Computed values

With HSE06 ΔSCF on r2SCAN geometries, we obtain for the (C_O–Ta_Hf) defect complex in monoclinic HfO2 (P2_1/c, no. 14) (charge +3, on the O site with 3 Hf at 2.04 to 2.14 Å, atom: Ta with 6 O at 1.96 to 2.29 Å and 1 C at 2.03 Å, part of the defect) (remark: such values missed their lab check, which had only other elements; the frozen core may make Ta's shifts 10 to 20% too large) a core-level Ta 4f binding-energy shift (relative to Ta on Hf's site at charge +1) of -0.43 eV. Calculations on the (N_O–Ta_Hf) defect complex in HfZrO4 (Pc, no. 7) (polar orthorhombic phase, Hf and Zr in alternate (001) planes, charge 0, on the O site with 2 Hf at 2.13 to 2.25 Å and 2 Zr at 2.13 to 2.26 Å, atom: Ta with 1 N at 1.97 Å and 6 O at 1.98 to 2.22 Å, part of the defect) with HSE06 ΔSCF on r2SCAN geometries (remark: such values missed their lab check, which had only other elements; the frozen core may make Ta's shifts 10 to 20% too large) yield a core-level Ta 4f binding-energy shift (relative to Ta on Hf's site at charge +1) of -0.86 eV.